Simulation summary

| Compound | Functional | Remark | Adsorption energy of the adatom attached to the step from the lower terrace, free-atom reference (negative = bound) [eV] |
|---|---|---|---|
| isolated Ni atom adsorbed at the B-type ledge of Cu(111) (triangular microfacet geometry) | RPBE | the same calculation in r2SCAN+rVV10 missed its lab check on metal adatoms | -3.295 |